PBEsol ΔSCF on r²SCAN+rVV10 geometries predicts that a C atom (bonded to 3 H and N; C-N 1.47 Å; one of 3 alike) of intact adsorbed Zr(NEtMe)4 on hydroxylated monoclinic ZrO₂(1̄11) surface (4.5 bridging OH/nm²) (coverage 0.75 per nm²) (remark: not checked against measurements; a bond of the surface opens) has a C 1s core-level shift (CLS) vs. gas-phase Zr(NEtMe)4 C bonded to 3 H and N, mean of 4 alike atoms of -1.14 eV.
rev-vdW-DF2 predicts that the band of the antisymmetric C-H stretch of CH3 bonded to N (mixed with the symmetric C-H stretch of CH3 bonded to N; the 3rd highest in wavenumber of 3 such; one mode per cell) at the reacting site after the step Hf(NMe2)4 → Hf(NMe2)3* + NMe2* on bare GaN(10-10) (1.0 nm² cell) (remark: the product may have lower forms) has a harmonic normal-mode frequency of 2863 1/cm.
RPBE ΔSCF on r²SCAN+rVV10 geometries predicts that a Si atom (bonded to H and 3 N, and to N of the surface) of intact adsorbed SiH(NMe2)3 on distorted cubic TaN(100) without adsorbates (coverage 0.65 per nm²) (remark: not checked against measurements; the thin slab distorts; the surface is metastable, as it has a lower form; the slab is probably too thin, so it may be 0.4 eV off) has a core-level Si 2p3/2 binding-energy shift (relative to Si bonded to H and 3 N in gaseous SiH(NMe2)3, after adding the adsorbate-free surface's work function) of -1.05 eV.
ωB97X-D3(BJ) predicts that gas-phase V(N(CH₃)₂)4 + H -> V(CH₃NCH₂)(N(CH₃)₂)3 + H₂ has a length of the reacting C–H bond in the first reactant of 1.10 angstrom, a C-H Mayer BO (reacting bond, reactant 1) of 0.94, a q_Hirshfeld(V) in the first reactant of 0.43 e and a partial charge on the reacting carbon atom of the first reactant (Hirshfeld) of -0.07 e.
HISS gives the Nᵢ defect in α-Al₂O₃ (R3̄c) (net spin 2 μB at charge +1 and 1 μB at charge 0) (remark: the same atoms are lower as another defect; other motions may carry the capture; one vibration describes it poorly; such barriers missed their lab check, and real ones can be far lower) a non-radiative electron-capture barrier by Marcus theory, starting from charge state +1 of 2.42 eV.
rev-vdW-DF2 gives AlH(CH3)2 adsorbed on Al/Ni-terminated NiAl(110) precovered with 3.7 (Cp) per nm² (1.64 nm² cell) (remark: this method missed its lab check on clean surfaces; the layer rearranges into a higher form than its reference, and a lower one may exist; the clean surface's cell may differ in width) a ΔΔE_ads vs. clean surface (positive = weaker binding) of 0.48 eV.
HSE06 gives an arsenic vacancy with N added, close to the interface between Al₂O₃ and Ga-terminated GaAs(001) (1.7 Å into the GaAs from interface 1, the upper cation-terminated (001) face of GaAs against Al2O3) (remark: one site in one model) a total spin magnetic moment (q = -1) of 1 Bohr magnetons, a distance from the N atom to its nearest bonded neighbor, Ga, in the -1 charge state of 1.925 angstrom, an IAO charge of the N atom, charge state -1 of -0.85 e and a Hirshfeld spin on the main spin-bearing atom, Ga, q = -1 of 0.47 Bohr magnetons.
r2SCAN gives an O atom (bonded to 1 In and 2 Ga; 3.40 Å from the defect) at interstitial H (charge -1; as a hydroxyl; nearest metals Ga at 2.3 Å, Ga at 2.5 Å, Ga at 2.6 Å, Ga at 2.7 Å and Ga at 2.9 Å) in amorphous indium gallium oxide with an atomic In:Ga ratio of 1:5 (remark: not checked against measurements; a learned potential made the glass; metals trap two of the electrons, and in HSE06 such forms are almost never as stable as charge +1; includes a lasting rearrangement of the glass; without the cell's charged background, about 0.2 eV higher per unit of positive charge; with the core hole its sign may differ) an initial-state O 1s core-level binding energy shift relative to the O average in the defect-free film of -0.07 eV and an O 1s BE shift (initial state only, same atom, defective minus pristine) of 0.01 eV.
DD-PBE0 on HSE06 geometries predicts that the Ni_Si defect in orthorhombic Si₂N₂O (Cmc2₁) (charge -1, spin 3/2, about C1 symmetry, nucleus: O with 1 Si at 1.59 Å and 1 Ni at 1.78 Å, 1.78 Å from the atom with the most spin) has an a_iso(¹⁷O) of -26.6 MHz, an anisotropic part b of the ¹⁷O hyperfine interaction (A∥ = a_iso + 2b) of -4.96 MHz, a quadrupolar coupling constant χ of oxygen-17 of -3.79 MHz and a N↑ − N↓ in the atom's Voronoi cell of 0.182 electrons.
rev-vdW-DF2 predicts that Si₂H₆ adsorbed on Ni-precovered (15.6 nm⁻²) Si-terminated NiSi₂(111) (1.15 nm² cell) (remark: the surface itself rearranges; an adsorbate has partly split) has a shortest Si–Ni bond length between adsorbate and surface of 2.24 angstrom, a minimum Si-Si bond length between adsorbate and surface of 2.73 angstrom, a shortest H–Ni bond length between adsorbate and surface of 1.56 angstrom, a r_max(Si–H), adsorbate-internal bonds of 1.72 angstrom and an intramolecular Si–Si bond length of the adsorbed species of 2.85 angstrom.
harmonic transition-state theory on rev-vdW-DF2 gives the reaction Ru(CH3)Cp(CO)2* → RuCp(CO)2* + CH3* on Ru(0001) precovered with 10.1 O per nm² (1.59 nm² cell) (remark: this method missed its lab check on clean surfaces' barriers; may be too fast, as any rise to the separated fragments isn't counted) a 200 °C forward rate constant, log10(k/s⁻¹) of 1.9, a 300 °C forward rate constant, log10(k/s⁻¹) of 4.1 and a 400 °C forward rate constant, log10(k/s⁻¹) of 5.7.
HSE06 predicts that the Ru_Ti defect in rutile (TiO₂) (charge +3, spin 1/2, about Cs symmetry, nucleus: Ru with 6 O at 1.74 to 2.13 Å, part of the defect and with the most spin) (remark: not checked against measurements) has a ¹⁰¹Ru quadrupole coupling constant CQ of 270 MHz and an electric field gradient asymmetry parameter of 0.11.
detailed balance with unit sticking on r²SCAN+rVV10//rev-vdW-DF2 predicts that C₂H₂ on a C54 TiSi₂(131) surface terminated by both Si and Ti atoms (indexed with a < b < c) (remark: the same calculation in rev-vdW-DF2 missed its lab check on binding energies) has a log10 of the desorption rate constant in s⁻¹ at 200 °C of -15.1, a log10 of the desorption rate constant in s⁻¹ at 300 °C of -9.5 and a log10 of the desorption rate constant in s⁻¹ at 400 °C of -5.5.
r2SCAN predicts that an extra Re atom in amorphous Cu50Ta50 (relaxed from the largest voids, mean over sites) (remark: a learned potential made the glass) has an atoms-in-molecules (AIM) charge on Re in its relaxed site of -0.90 e, a QTAIM atomic volume of Re at the equilibrium position of 19.3 Å³, a magnetic moment of Re at rest of 0 Bohr magnetons and a distance from Re to its nearest neighbor at rest of 2.51 angstrom.
rev-vdW-DF2 gives the decomposition of Al(C₂H₅)₃* to Al(C₂H₅)₂* + C₂H₅* on C₂H₅-covered Al/Ir-terminated IrAl(110) at 3.9 C₂H₅/nm² (1.02 nm² cell) (remark: this method missed its lab check on clean surfaces' barriers) a transition-state energy referenced to the vapor-phase reactant of -0.86 eV.
PBE0-D3(BJ)//ωB97X-D3(BJ) predicts that the initial complex formed between Al(CH₃)₂Cl and PH₃ in the gas phase before protolytic cleavage to Al(CH₃)₂(PH₂) and HCl (singlet) (remark: not checked against measurements) has an enthalpy relative to the separated reactants at 298 K of -55.9 kJ/mol.
HSE06 predicts that the Y_Zr–F_O complex in tetragonal ZrSiO₄ (I4₁/amd) (charge +1, spin 1/2, about C1 symmetry, nucleus: Zr with 8 O at 2.07 to 2.31 Å, 2.2 Å from the atom with the most spin) (remark: the isotropic part lacks core polarization) has an anisotropic component (A∥ − A_iso)/2 of the ⁹¹Zr hyperfine tensor of 0.62 MHz.
r2SCAN predicts that a Ga atom (bonded to 4 O; 3.93 Å from the defect) at interstitial H (charge -1; as H on metal; nearest metals Ga at 1.7 Å, Zn at 1.7 Å, Ga at 2.6 Å, Zn at 2.9 Å and Zn at 3.3 Å) in amorphous Ga-Zn oxide (Ga:Zn = 1:2) (remark: not checked against measurements; a learned potential made the glass; usually not the lowest form at this charge; without the cell's charged background, about 0.2 eV higher per unit of positive charge; with the core hole its sign may differ) has an initial-state Ga 1s core-level binding energy shift relative to the Ga average in the defect-free film of 0.35 eV and a Ga 1s BE shift (initial state only, same atom, defective minus pristine) of -0.10 eV.
rev-vdW-DF2 predicts that a 4-layer stack of GaS in AbbA CaaC BccB CbbC stacking (sites lettered from the bottom, anions in capitals) (remark: not checked against measurements) has a valence band edge referenced to the upper vacuum level of -5.911 eV and an energy of the conduction band bottom with the top-side vacuum level set to zero of -4.159 eV.
HSE06 predicts that the V_Si–Bi_Si complex in Si (charge 0, spin 1/2, about Cs symmetry, nucleus: Si with 3 Si at 2.34 to 2.36 Å, with the most spin, mean of 2 alike) (remark: the ground state is unsure; may be spin-contaminated) has a N↑ − N↓ in the atom's Voronoi cell of 0.465 electrons, a l = 0 projected spin population in the atom's PAW sphere of 0.034 electrons, a net p-electron spin within the atom's projector augmented-wave sphere of 0.156 electrons and an integrated d spin density inside the atomic PAW sphere of -0.001 electrons.
r²SCAN+rVV10 predicts that the reaction O-H* + SnEt4 → O-SnEt3* + C2H6 (first ligand exchange) on hydroxylated rutile SnO2(110), with 4.7 terminal OH and 4.7 bridging OH per nm² (1.29 nm² cell) (remark: this method missed its lab check on barriers; other bonds change too; sensitive to the slab's thickness) has a forward reaction barrier from the adsorbed state of 1.10 eV, a saddle-point energy relative to the separated reactants of 0.38 eV, a reverse barrier from the adsorbed products of 1.90 eV and an overall activation energy, largest rise from any state to a later one, with desorption included of 1.10 eV.
r²SCAN with a full core hole gives a hydroxyl's O at interstitial H (charge +1) in amorphous In-Ga-Zn oxide (In:Ga:Zn = 5:1:6) (remark: such values missed their lab check; a learned potential made the glass; some sites aren't minima in HSE06; some sites include a lasting rearrangement of the glass) an O K-edge NEXAFS centroid shift scatter (1σ, N = 30 sites) of 0.22 eV, a defect-induced shift of the O K-edge XANES centroid for the same atom (mean of the 11 sites with 2 In + 1 Zn coordination) of 0.92 eV, an O K-edge XANES centre-of-gravity shift relative to the defect-free host at the same atom, averaged over the 7 sites coordinated by 3 In of 1.07 eV and a defect-induced shift of the O K-edge XANES centroid for the same atom (mean of the 8 sites with 1 In + 2 Zn coordination) of 0.93 eV.
r²SCAN molecular dynamics gives the recoil ejection of F from the surface of F/Al(110) at a coverage of 13.3 atoms/nm² (kick along the outward normal to the F atom, which has 1 F-Al bond to the surface and is outermost, 0.90 nm² cell at 0 K) (remark: this method missed its lab check on differences between elements' cohesive energies; a weaker kick sends it skimming sideways, and might free it in the end; from the kinematics of one elastic head-on hit from behind, so not a sputtering threshold) a lowest helium-ion bombardment energy capable of producing the threshold recoil of 15.6 eV, a lowest neon-ion bombardment energy capable of producing the threshold recoil of 8.99 eV, a lowest argon-ion bombardment energy capable of producing the threshold recoil of 10.3 eV, a lowest krypton-ion bombardment energy capable of producing the threshold recoil of 14.9 eV, a lowest xenon-ion bombardment energy capable of producing the threshold recoil of 20.3 eV and a critical electron-beam energy for recoil ejection of 72.6 keV.
HSE06 ΔSCF on r²SCAN geometries gives an O atom (neighbours Zn at 1.96 Å (which has 4 O), Zn at 2.00 Å (5 O), In at 2.14 Å (4 O), In at 2.42 Å (6 O)) in amorphous indium zinc oxide with an atomic In:Zn ratio of 2:1 (defect-free, quenched sample 7) (remark: not checked against measurements; a learned potential made the glass) an O 1s chemical shift in binding energy, referenced to the average of all O sites in the defect-free film of 0.00 eV.
PBEsol on r²SCAN+rVV10 geometries predicts that tetragonal (P4mm) PbZr₀.₅Ti₀.₅O₃(001) sandwiched between short-circuited Cr(001) electrodes (16 cation planes thick, ending in (Zr,Ti)O2 below and PbO above, ordered alloy, bcc Cr strained to fit the film, abrupt single-domain model, at the bottom electrode) (remark: the same calculation in r2SCAN+rVV10 missed its lab check; sensitive to spin; a band edge may be pinned at the Fermi level; carriers spilled into the film in r2SCAN+rVV10, so barriers and fields reflect a pinned band edge, not the interface; electrons in the film probably pin an interface's barrier; includes any change in the interface's bonding) has an n-type Schottky barrier for P away from the electrode relative to P toward it of 0.46 eV.
r²SCAN+rVV10 on r²SCAN geometries predicts that the recoil ejection of HfF5 from the surface of rearranged form of amorphous HfO2 with F, then modified (O replaced by 2 F: 5.0 per nm²) (kick along the outward normal to the group HfF5 as a whole with ligands that it shared with its neighbours, which has 2 Hf-F and 4 F-Hf bonds to the surface and whose Hf lies 1.82 Å below the highest atom, 1.19 nm² cell at 0 K) (remark: not checked against measurements; a learned potential made the glass) has a rigid separation energy of neutral HfF₅ from the surface (no atoms relaxed) of 14.96 eV.
transition-state theory on r²SCAN+rVV10 predicts that the etch step (*Ge)(*Si)Ge(OH)2 + H2O(g) + H2O(g) → (*Ge)Ge(OH)3 + *SiH + H2O(g) (H2O breaking the Ge-Si back bond, with a second H2O as the proton's relay; once the site has reacted with 1 H2O) on (2×1)-reconstructed Si₀.₅Ge₀.₅(100) surface with each dimer atom terminated by one hydrogen atom (at the Ge that starts bonded to O at 1.79, O at 1.80, Si at 2.40 and Ge at 2.44 Å, whose 2.40 Å bond breaks, 1.22 nm² cell) (remark: this method missed its lab check on barriers; a lower path may exist; one random arrangement of the alloy) has a log₁₀[k(25 °C)/s⁻¹] for reaction from the adsorbed complex of -23.0, a log₁₀[k(250 °C)/s⁻¹] for reaction from the adsorbed complex of -8.3 and a log₁₀[k(600 °C)/s⁻¹] for reaction from the adsorbed complex of -0.5.
PBEsol predicts that diffusion of the interstitial N along the (101) twin boundary in MnP-type NiSi (remark: not checked against measurements; some host atoms leave their sites in the lowest form) has a migration energy along [1̄01] of 1.76 eV.
r²SCAN+rVV10 predicts that the reaction Si-N + HBr → Si-Br + H-N of one molecule with one Si-N bond in Si₄O₅N₂ (amorphous) (at one 1.73 Å bond picked as typical, with the attacked Si bonded to 2 O and 2 N, and the leaving N to 3 Si at angles of 123° and 125° to the bond, before the molecule comes) (remark: a learned potential made the glass) has a Bader atomic charge Q of the attacked silicon centre of 3.19 e and a Bader charge on the leaving N atom of -2.32 e.
HSE06 ΔSCF on r²SCAN geometries predicts that Al on Si's site next to F on C's site in 4H-SiC (P63mc) (4H polytype, charge +2, on the C site with 4 Si at 1.89 Å and the Si site with 4 C at 1.89 to 1.90 Å, atom: F with 2 Si at 1.89 to 2.35 Å and 1 Al at 2.02 Å, part of the defect) (remark: such values missed their lab check, which had only other elements) has a F 1s core-level binding energy shift relative to substitutional F on the C site in charge state +1 of 0.73 eV.
HSE06 on r²SCAN geometries gives an O atom (neighbours Ga at 1.75 Å (which has 3 O), Ga at 1.81 Å (4 O); 2.66 Å from the defect) at an O vacancy (charge +2; the missing O was bonded to 3 Ga; nearest metals Ga at 2.4 Å, Ga at 2.5 Å, Ga at 2.7 Å, Ga at 3.1 Å and Ga at 3.7 Å) in a-Ga₂O₃ (remark: such values missed their lab check; a learned potential made the glass; includes a lasting rearrangement of the glass; the sign means little, as η is near 1) an electric quadrupole coupling constant C_Q of the O-17 nucleus of 5.08 MHz and a quadrupolar asymmetry parameter ηQ of 0.92.
HSE06 predicts that tetragonal (P42/nmc) Hf₀.₅Zr₀.₅O₂ co-doped with 6.25 at.% Sr and 12.5 at.% Ta (cation basis) (stress-free, one quasi-random Hf13Zr13Ta4Sr2O64 cell) (remark: not checked against measurements; the tetragonal cell is distorted, and is tetragonal only on average) has a short lattice constant of the pseudocubic cell of 5.107 angstrom, an intermediate pseudo-cubic cell parameter of 5.125 angstrom and a largest pseudocubic lattice parameter of 5.166 angstrom.